[PBE] (110) Co2Cu surface (space group I4/mmm), 5.4-Å-thick slab: magnetization M = 1.21 μB/atom
[PBE] (110) RuFe2Ni surface (space group P4/mmm), 4.2-Å-thick slab: magnetization M = 1.54 μB/atom
[PBE] Co2FeSi (space group Fm-3m): magnetization M = 1.33 μB/atom; vs experimental value: saturation moment per atom = 1.5 μB (L2_1, ordered bulk samples)
[PBEsol] (0001) dhcp Co surface (space group P6_3/mmc), 13.9-Å-thick slab: magnetization M = 1.59 μB/atom
[r²SCAN+rVV10] MgMn6SnGe5 (space group P-6m2): magnetization M = 1.14 μB/atom
[LDA] Co2B (space group I4/mcm), (101) surface, 7.9 Å film: magnetization M = 0.59 μB/atom
[PBE] (001) CoPd surface (space group Fd-3m), 5.6-Å-thick slab: magnetization M = 1.16 μB/atom
[LDA] (10-10) CrGeTe2 surface (space group P-3m1), 14.4-Å-thick slab: magnetization M = 1.00 μB/atom